Calculated properties

Task: estimate the DFT (r2SCAN) result for Sc6Pt2In [Immm].
Answer: maximum ρλ over the transport axes 42.2 ×10⁻¹⁶ Ω m²

Q: What does DFT (r2SCAN) give for Ba2ZnAl7 intermetallic [P-4m2, tetragonal]?
A: The average net Bader charge per Ba atom is 1.14 e, the average net Bader charge per Zn atom is -0.66 e and the average net Bader charge per Al atom is -0.23 e.

Q: What does r²SCAN+rVV10 give for Y6Bi2SbTe3 [C2/m, monoclinic]?
A: The reflectance at a wavelength of 450 nm is 34 %, the reflectance at a wavelength of 550 nm is 31 %, the reflectance at a wavelength of 633 nm is 28 % and the reflectance at a wavelength of 650 nm is 27 %.

Task: estimate the DFT (r2SCAN) result for Ta6NiRu5 intermetallic [Immm, orthorhombic].
Answer: density of states at the Fermi level 0.80 per eV per atom